When S_As (site 1 of 2) in Ga₄As₃Bi in C2 (1 in every 18 substituted) is calculated with r2SCAN, the lattice parameter a is 8.256 angstrom, the b lattice parameter is 11.73 angstrom, the unit-cell edge length c is 4.139 angstrom, the average distance from the impurity site to the 4 nearest atoms is 2.535 angstrom and the atomic volume change ΔΩ/Ω0 is 0.370 %. When the (110) face of GaCuLaCa in F4̄3m (5.1 Å thick film) is calculated with HSE06, the DOS near EF (about ±0.2 eV) is 0.713 states/eV per atom. When Zr_Sc in Sc₆Si₂C in Fm3̄m (1 in every 24 substituted) is calculated with r2SCAN, the lattice parameter a is 8.760 angstrom, the average distance from the dopant site to its nearest neighbor is 2.276 angstrom and the atomic volume change ΔΩ/Ω0 is -0.017 %. We ran PBEsol on Ni₃Pt₅Fe₂ in C2/m and found that its magnetic moment is 0.97 μ_B/atom. We ran PBEsol on In₂Ir₃V in P4/mmm and found that its bulk elastic modulus is 221 GPa. We ran r2SCAN on Ge_Ga (next to 6 Ga and 6 Ta) in Ga₂MoTa₃C₂ in P3m1 (1 in every 8 substituted) and found that its lattice parameter a is 3.127 angstrom, its unit-cell edge length c is 13.18 angstrom, its average distance from the impurity site to the 12 nearest atoms is 2.949 angstrom and its atomic volume change ΔΩ/Ω0 is -0.095 %. When Pt_Au in Sn₆AuCo in R3̄ (1 in every 4 substituted) is calculated with r2SCAN, the lattice parameter a is 6.361 angstrom, the unit-cell edge length c is 16.33 angstrom, the average distance from the impurity site to the 6 nearest atoms is 2.717 angstrom and the atomic volume change ΔΩ/Ω0 is -0.472 %. When CoFe₄Mn₂ in R3m is calculated with PBEsol (remark: doubtful), the computed VBM–CBM gap is 0.00 eV. When the (101̄0) face of CdPb₂Se₂Te in P3̄m1 (11.1 Å thick film) is calculated with HSE06, the E_vac − E_VBM is 5.25 eV. When Fe_Pd in PdLa₂BaO₅ in P4/mbm (1 in every 4 substituted) is calculated with r2SCAN, the substitution energy is -0.91 eV. We ran PBEsol on a thin (112̄0)-oriented layer of Ga₂Au₂ScY (~9 Å thick) and found that its computed VBM–CBM gap is 0.00 eV. When dysprosium oxide fluoride in R3̄m is calculated with OFR2, the magnetic moment is 1.67 μ_B/atom. When the (110) face of Cr₃Si₄ in I4/mmm (10.7 Å thick film) is calculated with LDA (remark: doubtful: it includes the strain energy of another functional's geometry), the surface energy σ is 2.13 J/m^2. When the (112̄0) face of Al₂Ga₂BAs₅ in R3m (3.9 Å thick film) is calculated with r2SCAN+rVV10, the E_vac − E_VBM is 5.63 eV. We ran DD-PBE0 on Cu_Mo in 2H-moly disulfide (12.5% Cu doping) and found that its computed max. energy gap near EF is 0.205 eV, its computed energy separation between the highest filled and lowest empty states is 0.000 eV and its maximum spin magnetic moment on a single atom is 0.116 μB. When Ca substituting for Ba (18-fold site) in Ba3Ir4Ge16 in Fmmm (1 in 6) is calculated with r2SCAN+rVV10, the DOS near EF (about ±0.4 eV) is 0.413 states/eV per atom.